{"compound": "HfTeSe4", "space_group": "C2/m, no. 12", "system": "V_Se^{0} defect (next to 2 Hf and 1 Te), supercell size: 36 atoms", "method": "r²SCAN+D3(BJ)", "average outward displacement of the defect's nearest neighbors [Å]": -0.070, "displacement d_max of the most displaced host atom [Å]": 0.821}
{"compound": "Hf2ZrS3Se3", "space_group": "P31m", "method": "DD-RSH-CAM", "calculated widest DOS gap near the Fermi level E_F [eV]": 1.449, "calculated energy gap between occupied and unoccupied states [eV]": 1.449}
{"compound": "Ba2TaAs3", "space_group": "Cmcm", "system": "(100) surface, 12.8 Å film", "method": "DFT-r2SCAN", "remark": "doubtful", "electronic density of states near the Fermi level (within about 0.2 eV) [states/eV per atom]": 0.305}
{"compound": "Sr2MgPd4Sb3", "space_group": "P-4m2", "system": "neutral Sb vacancy (4-fold site), 30-atom cell", "method": "DFT-r2SCAN", "remark": "doubtful: the cell's symmetry or starting geometry may have kept it from a lower structure", "average outward displacement of the defect's nearest neighbors [Å]": -0.854, "displacement d_max of the most displaced host atom [Å]": 0.861}
{"compound": "ordered Ba1.5Sr1.5Mg", "space_group": "Immm, no. 71", "method": "SG4", "remark": "doubtful: it includes the strain energy of another functional's geometry", "formation energy [eV per atom]": 0.0}
{"compound": "Mg3Pd4Al2", "space_group": "P-3m1", "system": "(10-10) surface, 11.3 Å film", "method": "DFT-HSE06", "calculated E_g [eV]": 0.0}
{"compound": "Ca6Zn5Ga", "space_group": "C2/m", "system": "Mg substituting for Zn (site 2 of 3), 1 in 15", "method": "DFT-PBEsol", "electronic density of states near the Fermi level (within about 0.4 eV) [states/eV per atom]": 0.618}
{"compound": "Ca4O3F2", "space_group": "C2/m, no. 12", "method": "DFT-HSE06", "a-axis lattice constant [Å]": 11.40, "b lattice parameter [Å]": 3.375, "unit-cell parameter c [Å]": 8.607}